Calculated properties

Calculations on a Zn atom (bonded to 5 O; 3.99 Å from the defect) at an O vacancy holding two H (charge +2; as one H on metal and a hydroxyl; the missing O was bonded to 2 In, 1 Ga and 1 Zn; nearest metals Ga at 1.7 Å, In at 2.2 Å, Zn at 2.6 Å, In at 2.7 Å and Ga at 3.7 Å) in amorphous In-Ga-Zn-O (In:Ga:Zn = 1:3:2) with r2SCAN (remark: not checked against measurements; a learned potential made the glass; without the cell's charged background, about 0.2 eV higher per unit of positive charge; with the core hole its sign may differ) yield an initial-state Zn 1s core-level binding energy shift relative to the Zn average in the defect-free film of -0.37 eV and an initial-state contribution to the Zn 1s binding energy shift, referenced to the same atom with no defect present of 0.03 eV.